First-principles data

SrZn4Se5 (P213) by r2SCAN+rVV10 -> density 5.21 g/cm³, energy above competing phases 76 meV/atom, cohesive energy 3.28 eV/atom